Task: estimate the PBE0-D3(BJ)//ωB97X-D3(BJ) result for the exchange reaction SiH₂Br₂(g) + BH₃(g) → SiH₃Br(g) + BH₂Br(g) (remark: not checked against measurements).
Answer: enthalpy change from reactants to products at 298 K -4.3 kJ mol⁻¹

Q: What does r²SCAN give for polar orthorhombic (Pca21) Hf0.5Zr0.5O2 with Mg on 6.25% of the cation sites and compensating vacancies on 3.12% of the O sites ((111) film at +2% biaxial strain, one quasi-random Hf15Zr15Mg2O62 cell, uniform polarization reversal with the polar and spacer layers swapping roles) (remark: the same calculation in r2SCAN+rVV10 missed its lab check; real films switch at far lower fields)?
A: The intrinsic coercive field from max. dE/dP along the path, forward switching is 12.2 MV/cm and the backward intrinsic coercive field (maximum-slope estimate from the switching path) is 6.2 MV/cm.